## CdBiS2Cl (Pnma)
r2SCAN+rVV10, averaged at 300 K results
mean hole effective mass m_h*: 2.25 m_e

## double perovskite DyBa2SbO6
r2SCAN, averaged at 300 K, over all directions results
mean hole effective mass m_h*: 2.23 m_e